Simulation summary

When a barium substitutional on tin in rutile SnO2 (atoms exchanged with reservoirs of the pure elements) is calculated with r2SCAN with HSE06 band edges (remark: not checked against measurements), the defect formation energy at mid-gap is 4.85 eV and the favored charge state for the Fermi level at the gap center is -1 e.

We ran optB88-vdW//rev-vdW-DF2 on CH3CH(CH3)CH3 adsorbed on Ru/Si-terminated CsCl-type RuSi(110) (remark: the same calculation in rev-vdW-DF2 missed its lab check on binding energies) and found that its harmonic-oscillator adsorption free energy at 10 Pa, 200 °C is 0.54 eV, its harmonic-oscillator adsorption free energy at 10 Pa, 300 °C is 0.77 eV and its harmonic-oscillator adsorption free energy at 10 Pa, 400 °C is 0.99 eV.